Task: estimate the PBEsol on r²SCAN geometries result for interstitial manganese in orthorhombic dinickel silicide in Pnma, no. 62 (remark: not checked against measurements; it pushes an atom of Ni off its site).
Answer: heat of solution of Mn from bulk manganese 3.71 eV

Q: What does DFT (r2SCAN) give for an extra Mg atom in amorphous ZrB2 (relaxed from the largest voids, mean over sites) (remark: not checked against measurements; a learned potential made the glass)?
A: The insertion energy relative to bulk Mg is 1.21 eV.

Q: What does DFT (r2SCAN) give for interstitial Zr in amorphous W₆₄B₂₀N₁₆ (optimized from starting points in the largest free-volume pockets, avg. over sites) (remark: not checked against measurements; a learned potential made the glass)?
A: The insertion energy relative to bulk Zr is -0.39 eV.

Q: What does PBE0-D3(BJ) on r²SCAN+rVV10 geometries give for one H2O molecule in MgAl₂O₄ (amorphous) (lowest-energy site in one cell, centered 2.03 Å from the nearest atom of the pristine glass, shortest contact H–O 1.47 Å) (remark: not checked against measurements; a learned potential made the glass; bonds of the glass change; for the intact gas, which may also react with the glass)?
A: The energy of solution from the gas phase (negative if energetically favourable) is -0.62 eV.

Q: What does DFT (r2SCAN) give for interstitial argon in orthorhombic molybdenum mononitride in Pnma, no. 62 (Ar replaces N and the displaced N goes off-lattice (lowest-energy site), 6 Mo/9 N neighbours, vs. Ar gas) (remark: not checked against measurements; the defect's cell may have distorted, which slightly raises its energy; the small cell strains the interstitial, raising its energy)?
A: The solution energy without ZPE correction is 12.70 eV and the E_sol (with ZPE) is 12.75 eV.

Task: estimate the HSE06 on r²SCAN geometries result for Fe dissolved interstitially in amorphous silicon nitride SiN:H with 20% H (in charge state -1, E_F = (E_VBM + E_CBM)/2, averaged over the most favourable site per cell) (remark: not checked against measurements; the glass is a bond-switching model; the glass settled further in some cells; this method may prefer other sites).
Answer: formation energy with μ_Fe set to the energy of an isolated Fe atom -1.46 eV

Q: What does DFT (r2SCAN) give for the bound Ar–vacancy pair, with the vacancy on the Co site, in cubic cobalt disilicide in Fm3̄m, no. 225 (8-fold Si-coordinated Ar, E_f(V_Co) included, relative to Ar(g) and removed Co in its elemental phase) (remark: not checked against measurements)?
A: The solution energy without ZPE correction is 8.00 eV and the E_sol (with ZPE) is 8.04 eV.

Task: estimate the PBE0-D3(BJ) on r²SCAN+rVV10 geometries result for one Ar atom in CaMgSi₂O₆ (amorphous) (lowest-energy site in one cell, centered 2.65 Å from the nearest atom of the pristine glass, shortest contact Ar–Ca 2.78 Å) (remark: not checked against measurements; a learned potential made the glass).
Answer: energy of solution from the gas phase (negative if energetically favourable) 0.76 eV

Task: estimate the optB86b-vdW on r²SCAN geometries result for La on Mo's site in MoC in P-6m2 (rich limits set by the pure elements or spontaneous vacancies, ignoring other compounds) (remark: not checked against measurements).
Answer: solution energy of La under Mo-rich conditions, relative to bulk La 5.86 eV and solution energy of La under C-rich conditions, relative to bulk La 5.41 eV

Q: What does DFT (r2SCAN) give for the bound B–vacancy pair, with the vacancy on the Pt site, in cubic platinum dialuminide in Fm3̄m, no. 225 (B neighboring 8 Al, incl. Pt vacancy formation, μ_B from B₂H₆ with H₂ as product, μ_Pt from pure Pt) (remark: not checked against measurements)?
A: The solution energy without ZPE correction is 2.86 eV and the E_sol (with ZPE) is 2.49 eV.

Q: What does DFT (r2SCAN) give for interstitial iron in tetragonal ditungsten nitride in I4₁/amd, no. 141 (remark: not checked against measurements; the host's order may not be its lowest; the ideal crystal is unstable in this method; a lower, disordered structure isn't counted)?
A: The heat of solution of Fe from bulk iron is 4.64 eV.

Task: estimate the DFT (r2SCAN) result for interstitial Be in amorphous Ta₅₀C₂₅N₂₅ (optimized from starting points in the largest free-volume pockets, avg. over sites) (remark: not checked against measurements; a learned potential made the glass; the glass settled further at some sites; an estimate, as the glass settled further at some sites).
Answer: insertion energy relative to bulk Be -0.21 eV

Task: estimate the r²SCAN+rVV10 on r²SCAN geometries result for an additional Ni atom dissolved in a-SiC:H (42% H) (in charge state +1, E_F = (E_VBM + E_CBM)/2, averaged over the most favourable site per cell) (remark: not checked against measurements; the glass is a bond-switching model; the glass settled further in some cells).
Answer: insertion energy relative to bulk Ni 2.41 eV and formation energy with μ_Ni set to the energy of an isolated Ni atom -2.43 eV

Q: What does DFT (r2SCAN) give for niobium at the titanium position in cubic titanium carbide in Fm3̄m, no. 225 (remark: not checked against measurements)?
A: The Nb impurity formation energy, referenced to bulk Nb and bulk Ti is 0.28 eV.

Q: What does PBEsol on rescaled r²SCAN geometries give for interstitial sulfur in cubic trimolybdenum silicide in Pm3̄n, no. 223 (most stable configuration, S chemical potential from H₂S (reactant) and H₂ (product)) (remark: not checked against measurements)?
A: The solution energy without ZPE correction is 5.56 eV and the ZPE-corrected solution energy (ZPE from r2SCAN) is 5.51 eV.

Q: What does r²SCAN+rVV10 give for one H2 molecule in Na₂Si₂O₅ (amorphous) (lowest-energy site in one cell, centered 2.32 Å from the nearest atom of the pristine glass, shortest contact H–O 2.33 Å) (remark: not checked against measurements; a learned potential made the glass)?
A: The energy of solution from the gas phase (negative if energetically favourable) is -0.14 eV and the solution-energy zero-point correction ΔE_ZPE is 0.11 eV.

Q: What does RPBE on r²SCAN geometries give for K on Ti's site in Ti2CN in I41/amd (an ordered alloy) (remark: not checked against measurements)?
A: The K impurity formation energy, referenced to bulk K and bulk Ti is 8.82 eV.

Q: What does PBEsol on r²SCAN geometries give for palladium at the rhodium position in cubic rhodium aluminide in Pm3̄m, no. 221 (Δμ_i ≤ 0 and vacancy E_f ≥ 0 as the only bounds on the rich limits, no limits from other compounds) (remark: not checked against measurements)?
A: The solution energy of Pd under Rh-rich conditions, relative to bulk Pd is 0.69 eV and the solution energy of Pd under Al-rich conditions, relative to bulk Pd is -1.24 eV.

Task: estimate the PBEsol on rescaled r²SCAN geometries result for interstitial F in NbC in Fm-3m (most stable site, F taken from HF with release of H2) (remark: not checked against measurements; the defect's cell may have distorted, which slightly raises its energy).
Answer: solution energy without ZPE correction 4.41 eV and ZPE-corrected solution energy (ZPE from r2SCAN) 4.34 eV

Q: What does PBEsol on r²SCAN geometries give for interstitial Sn in amorphous La₂O₃ (in charge state +4, E_F = (E_VBM + E_CBM)/2, averaged over the most favourable site per cell) (remark: not checked against measurements; a learned potential made the glass; the glass settled further in some cells; this method may prefer other sites)?
A: The insertion energy relative to bulk Sn is 0.59 eV and the formation energy with μ_Sn set to the energy of an isolated Sn atom is -2.98 eV.

Q: What does r²SCAN+rVV10 on r²SCAN geometries give for interstitial Ru in amorphous La₂Hf₂O₇ (in charge state +2, E_F = (E_VBM + E_CBM)/2, averaged over the most favourable site per cell) (remark: not checked against measurements; a learned potential made the glass; the glass settled further in some cells)?
A: The insertion energy relative to bulk Ru is 2.51 eV and the formation energy with μ_Ru set to the energy of an isolated Ru atom is -4.16 eV.

Task: estimate the optB86b-vdW on r²SCAN geometries result for Nb on Si's site in TaSi2 in P6222 (remark: not checked against measurements).
Answer: Nb impurity formation energy, referenced to bulk Nb and bulk Si 1.96 eV

Task: estimate the r²SCAN+rVV10 on r²SCAN geometries result for interstitial Ir in amorphous SrTiO₃ (in charge state +1, E_F = (E_VBM + E_CBM)/2, averaged over the most favourable site per cell) (remark: not checked against measurements; a learned potential made the glass).
Answer: insertion energy relative to bulk Ir 2.17 eV and formation energy with μ_Ir set to the energy of an isolated Ir atom -5.41 eV

Q: What does PBEsol on rescaled r²SCAN geometries give for interstitial boron in tetragonal ruthenium dioxide in P4₂/mnm, no. 136 (lowest-energy site, B coordinated by 4 O, relative to α-rhombohedral B) (remark: not checked against measurements; run without spin, though r2SCAN would give the crystal moments)?
A: The solution energy without ZPE correction is -1.54 eV.

Task: estimate the optB86b-vdW on r²SCAN geometries result for interstitial titanium in hexagonal Ta₅N₆ in P6₃/mcm, no. 193 (remark: not checked against measurements).
Answer: heat of solution of Ti from bulk titanium -0.63 eV

Q: What does DFT (r2SCAN) give for I trapped at a vacancy of Os in OsAl in Pm-3m (I next to 8 Al and 6 Os, including the vacancy's formation, I taken from HI with release of H2, removed Os referred to the pure element) (remark: not checked against measurements)?
A: The solution energy without ZPE correction is 4.58 eV and the E_sol (with ZPE) is 4.59 eV.

Task: estimate the DFT (r2SCAN) result for Ga on Ni's site in Ni2Al3 in P-3m1 (remark: not checked against measurements).
Answer: Ga impurity formation energy, referenced to bulk Ga and bulk Ni 1.52 eV

Q: What does DFT (r2SCAN) give for a substitutional vanadium impurity in hexagonal zirconium in P6₃/mmc, no. 194 (remark: not checked against measurements)?
A: The heat of solution of V from bulk vanadium is 0.80 eV.

Task: estimate the DFT (r2SCAN) result for the bound P–vacancy pair, with the vacancy on the Si site, in hexagonal vanadium disilicide in P6₂22, no. 180 (P neighboring 5 V and 9 Si, vacancy creation included, reference states: P2(g) for added P, elemental silicon for removed Si) (remark: not checked against measurements).
Answer: solution energy without ZPE correction -1.04 eV and E_sol (with ZPE) -1.01 eV

Task: estimate the PBEsol on r²SCAN geometries result for Ir_i in a-C:H with 36 at.% H (charge state 0, ground-state site in each structural model, averaged over models) (remark: not checked against measurements; the glass is a bond-switching model; charge or spin leaves the guest in some cells).
Answer: insertion energy relative to bulk Ir 2.09 eV and formation energy with μ_Ir set to the energy of an isolated Ir atom -6.29 eV

Q: What does r²SCAN+rVV10 on rescaled r²SCAN geometries give for the bound C–vacancy pair, with the vacancy on the Si site, in orthorhombic titanium disilicide in Cmcm, no. 63 (lowest in energy of the symmetry-distinct Si sites, C coordination: 2 Si + 2 Ti, incl. vacancy formation relative to elemental Si, CH₄ reacting to give trapped C and free H₂) (remark: not checked against measurements)?
A: The solution energy without ZPE correction is 3.24 eV and the ZPE-corrected solution energy (ZPE from r2SCAN) is 2.65 eV.

Q: What does optB86b-vdW on r²SCAN geometries give for niobium at the tungsten position in tetragonal tungsten disilicide in I4/mmm, no. 139 (Δμ_i ≤ 0 and vacancy E_f ≥ 0 as the only bounds on the rich limits, no limits from other compounds) (remark: not checked against measurements; may not be converged with the cell's size)?
A: The solution energy of Nb under W-rich conditions, relative to bulk Nb is -0.52 eV and the solution energy of Nb under Si-rich conditions, relative to bulk Nb is -1.45 eV.